O interstitial in amorphous InGaZnO₄ (cooling rate 3 K/ps), at a site where it rests at charge 0 as a peroxide ion, with O bonded to Ga at 1.89 Å, Zn at 2.01 Å, Ga at 2.27 Å, and O bonded to Ga at 1.96 Å, Zn at 2.26 Å by HSE06 (remark: a learned potential made the glass; not checked against measurements, and a related check on crystals missed; the RPA puts such levels lower in energy; one site in one model) => (0/-2) charge transition level below the CBM 0.98 eV
the aqueous cleavage of the Si-N bond of Si(NH2)2(OH)-NH2 (a cluster model of silicon nitride) by F⁻, 3 further explicit waters, etchant at 1 mol/L, associative path by ωB97M-V/C-PCM//B3LYP-D4 (remark: this method missed its lab check; ωB97M-V's Si-N barriers are far below those from measured etch rates) => ΔG‡ at 25 °C (maximum rise in G from the reactants or any prior minimum) 64.8 kJ/mol, decadic logarithm of the Eyring–Polanyi rate per bond in s⁻¹ at 25 °C with etchant at 1 mol dm⁻³ 1.4
amorphous SiO2 with 4.1 OH per nm², reaction O-H* + MoCp2H2 → O-MoH2(C5H5)* + CpH (MoCp2H2 = bis(cyclopentadienyl)dihydridomolybdenum), 1.45 nm² cell by HSE06-D3(BJ)//r2SCAN+rVV10 (remark: not checked against measurements; one patch of a glass that a learned potential made; the reference surface relaxed to a lower form; the slab has a lower form) => energy change of reaction from isolated reactants to adsorbed products -0.40 eV, reaction energy including product desorption, relative to the separated reactants 1.17 eV, ΔE_des (gaseous product) 1.57 eV
MIM capacitor with TiN(001) electrodes, amorphous HfO₂ and amorphous SiO₂ dielectrics and 1.7 added O per nm², Hf atom (bonded to 6 O at 2.01 to 2.44 Å and 1 N at 2.33 Å; 2.5 Å into the amorphous HfO2 from the electrode's outer plane) in a stack by LAK ΔSCF on r2SCAN geometries (remark: atoms' shifts narrowly missed their lab check; one small model of the interface; a final state screened by an electron from the metal, up to 1 eV under the poorly screened one; the oxide's binding energies are probably too high) => Hf 4f XPS binding energy difference (solid vs. Fermi level minus gas-phase HfF₄ vs. vacuum level) -8.04 eV
pristine Rh(111), surface Rh atom (bonded to 9 Rh, and to 2 Si of the adsorbate; 0.2 Å above the adsorbate-free surface's top heavy atom) beside reacted Si2Cl6 (split into 2 × Cl2Si (on Rh) and 2 × Cl (on Rh)), coverage 1.01 per nm² by RPBE ΔSCF on r2SCAN+rVV10 geometries (remark: its lab check passed, but had no case like this; other products may be lower) => Rh 3d5/2 XPS peak position on a Fermi-referenced binding-energy scale calibrated with one measured line 307.36 eV, Rh 3d5/2 binding energy shift relative to the substrate peak 0.14 eV
m-HfO₂, Co interstitial defect, in its lowest form at each charge by r2SCAN (remark: the supercell may bias an open shell's anisotropy; not checked against measurements) => lowest principal value of the elastic dipole tensor for q = +1, EF = E_VBM (positive = expansive) 1.4 eV, intermediate principal double-force moment of the defect (elastic dipole, positive = expansive), charge +1, Fermi level at the top of the valence band 7.8 eV, largest principal value of the elastic dipole tensor in charge state +1 with the Fermi level at the VBM (positive for lattice expansion) 12.5 eV
amorphous ternary oxide containing indium and zinc in a mole ratio of 1 to 1, Zn atom (bonded to 4 O; 3.00 Å from the defect) at an O vacancy holding two H (charge +2; as one H on metal and a hydroxyl; the missing O was bonded to 4 In; nearest metals In at 1.9 Å, In at 2.2 Å, In at 2.3 Å, In at 2.3 Å and Zn at 3.5 Å) by r2SCAN (remark: such values missed their lab check; a learned potential made the glass) => ⁶⁷Zn quadrupolar coupling constant C_Q 33.7 MHz, electric field gradient asymmetry parameter 0.66
the aqueous oxidation of the Si-H bond of Si(SiH3)(NH2)(OH)-H (a cluster model of silicon with nitrogen) by H2O2, 3 further explicit waters, etchant at 1 mol/L, multistep oxidation by LC-ωPBE-D3(BJ)/SMD//B3LYP-D4 (remark: this method missed its lab check; probably overstates the barrier, as another protonated group would leave first) => ΔG‡ at 25 °C (maximum rise in G from the reactants or any prior minimum) 107.5 kJ/mol, decadic logarithm of the Eyring–Polanyi rate per bond in s⁻¹ at 25 °C with etchant at 1 mol dm⁻³ -6.0
gas-phase reaction HfI4 + Si(OSiH3)3 → HfI3 + SiI(OSiH3)3, second reactant: a molecular model of an E′ centre, which is a threefold Si with an unpaired electron; surface modeled: silica by transition-state theory with Eckart tunneling on r2SCAN-D4//ωB97X-D3(BJ) (remark: not checked against measurements; another of the model's groups binds in the highest saddle, which may lie too low; overstated, as the saddle lies below the reactants; strong spin-orbit coupling is left out) => log10(k∞/cm³ molecule⁻¹ s⁻¹) at 100 °C -17.1, log10(k∞/cm³ molecule⁻¹ s⁻¹) at 200 °C -17.0, log10(k∞/cm³ molecule⁻¹ s⁻¹) at 300 °C -16.9, log10(k∞/cm³ molecule⁻¹ s⁻¹) at 400 °C -16.7
SiO2 on Si3N4 (model 2), N dangling bond (backed by two Si) (charge +1; 5.3 Å into the amorphous Si3N4 from the interface; nearest its centre are N at 0.0 Å, N at 1.5 Å and Si at 1.7 Å) in a stack by PBEsol on HSE06 geometries (remark: atoms' shifts narrowly missed their lab check; one small model of the interface) => initial-state N 1s binding-energy shift caused by the defect (one atom 2.8 Å from the defect's centre, the 4th highest in value of 4 sorts there) 0.31 eV, initial-state contribution to the defect-induced N 1s binding-energy shift ΔEB of an individual atom 2.8 Å from the defect center (algebraically 3rd highest of 4 distinct shifts at that distance) 0.56 eV, initial-state N 1s core-electron binding energy shift (ΔCEBE) induced by the defect on one atom lying 2.8 Å from its centre, the 2nd of 4 classes at that radius from highest to lowest value 0.97 eV, initial-state N 1s core-level shift (CLS) in binding energy due to the defect for a single atom at 2.8 Å from its centre (highest in value of 4 inequivalent sites there) 1.25 eV, initial-state Si 2p binding energy shift due to the defect, for a single atom 2.9 Å from the defect centre 1.07 eV, initial-state N 1s binding energy shift due to the defect, for a single atom 2.9 Å from the defect centre 1.00 eV
gas-phase dissociation SiMe(SiH3) → SiMe + SiH3 by ωB97M-V//ωB97X-D3(BJ) (remark: not checked against measurements) => bond cleavage energy at 0 K 2.63 eV
polar orthorhombic (Pca21) ZrO2 with Al on 6.25% of the cation sites and compensating vacancies on 1.56% of the O sites, (111) film at 0% biaxial strain, one quasi-random Zr30Al2O63 cell, lowest unconstrained path found for polarization reversal in 32 formula units by LDA (remark: not checked against measurements) => energy barrier to polarisation reversal, ΔEb 25.5 meV per formula unit
β-Si3N4(0001) with 6.0 NH2 and 6.0 NH per nm², etch step (*N)2(*NH)Si(OCH3) + HF(g) + H2O(g) → (*N)2SiF(OCH3)···*NH2 + H2O(g) (HF adding across the Si-N back bond (to *NH), with H2O as the proton's relay), 1.50 nm² cell by transition-state theory on rev-vdW-DF2//r2SCAN+rVV10 (remark: r2SCAN+rVV10 missed its lab check on barriers; the products lie above the transition state) => log10 of the rate constant in s⁻¹ for reaction from the adsorbed state at 25 °C -6.7, log10 of the rate constant in s⁻¹ for reaction from the adsorbed state at 250 °C 1.4, log10 of the rate constant in s⁻¹ for reaction from the adsorbed state at 600 °C 5.6
α-Al2O3 [R-3c], C on Al's site next to a vacancy of O, charge +1, C1 symmetry, atom: the defect's C, with 2 O as neighbours by r2SCAN => maximum eigenvalue of the atom's 3×3 on-site Hessian block (all other atoms frozen) 39.3 eV/Å², on-site IFC (intermediate axis, other atoms fixed) 34.8 eV/Å², on-site force constant along the softest direction (all other atoms fixed) 10.9 eV/Å²
gas-phase reaction Nb(CH3O)5 → NbO(CH3O)4 + CH3 by a collision-limit estimate on ωB97M(2)//PBE0-D3(BJ) with Lindemann falloff (remark: not checked against measurements) => lg(k_upper / s⁻¹) at 300 °C, 100 Pa of N₂ -11.6
pristine W(110), C atom (in C8H23N4Zr; bonded to H and N, and to 3 W of the surface) of reacted Zr(NMe2)4 (split into C8H23N4Zr (on W) and H (on W)), coverage 0.88 per nm² by PBEsol ΔSCF on r2SCAN+rVV10 geometries (remark: not checked against measurements; other products may be lower) => ΔEB(C 1s) relative to C bound to 3 H and N in TDMAZr vapor, vacuum-referenced by adding the adsorbate-free surface's work function -1.36 eV
ZnHCl → ZnCl + H (gas phase) by r2SCAN-D4//ωB97X-D3(BJ) (remark: not checked against measurements) => bond cleavage energy at 0 K 3.34 eV
carbon-doped SiGe (F-43m) with a dopant concentration of 8.7×10²⁰ atoms/cm³ (3.7% of the silicon replaced), ordered alloy, periodic array of neutral dopants, at the undoped r2SCAN lattice, no spin-orbit coupling by LAK on r2SCAN geometries (remark: not checked against measurements; the conduction band edge is ill-defined) => change in energy on doping of the lowest level arising from the conduction band edge splitting -0.058 eV, spectral weight of the lowest sublevel of the split CBM 29 %, E(2nd-lowest split CBM level, doped) − E_CBM(undoped) 0.028 eV, CB-edge spectral weight in the 2nd-lowest split level 68 %
gas-phase reaction Si2H6 → SiH3SiH2 + H by a collision-limit estimate on r2SCAN-D4//PBE0-D3(BJ) with Lindemann falloff (remark: not checked against measurements) => lg(k_upper / s⁻¹) at 300 °C, 100 Pa of N₂ -14.7
GaN [P6₃mc], ordered alloy with Al substituting for 1 of 2 Ga atoms, wurtzite structure, neutral GaAlN2 cell of symmetry P3m1, Al fills whole (0001) planes, in tension along [0001], other stresses relaxed by r2SCAN => transverse strain along [21̄1̄0] at 15% tensile strain -1.2 %, transverse strain along [21̄1̄0] at 16.2% tensile strain -1.1 %, transverse strain along [21̄1̄0] at 17.5% tensile strain -1.0 %
pair of neutral Cd and I atoms in vacuum, lowest electronic state found, relative to the separate atoms by scalar-relativistic CCSD(T) (remark: not checked against measurements) => interaction energy at a separation of 1 Å 295.2 eV, interaction energy at a separation of 1.1 Å 187.8 eV, interaction energy at a separation of 1.2 Å 120.7 eV, interaction energy at a separation of 1.3 Å 78.54 eV, interaction energy at a separation of 1.4 Å 51.68 eV, interaction energy at a separation of 1.5 Å 34.19 eV
interstitial fluorine at the (112)/[11̄0] symmetric tilt boundary in θ-phase CuAl₂, one solute atom per 0.83 nm² by RPBE (remark: not checked against measurements) => segregation energy at the most stable site, relative to an interstitial site in bulk CuAl₂ (negative = favourable) -0.28 eV
fluorinated rutile TiO2(110), with 5.2 terminal F and 5.2 bridging F per nm², band of the skeletal bend at Ti bonded to two F and four O (mixed with the symmetric Ti-F stretch of F bonded to two Ti; motion of the slab's own bonds; 3 modes per cell), 1.1 nm² cell by PBEsol (remark: such values missed their lab check in r2SCAN+rVV10; one of several forms of this termination; less sure, as it couples to atoms that were held) => intensity-weighted ⟨ν̃_harm⟩ 530 cm-1
gas-phase dissociation SbH2(NEtMe) → SbH(NEtMe) + H by CCSD(T)//ωB97X-D3(BJ) (remark: not checked against measurements) => bond cleavage energy at 0 K 2.65 eV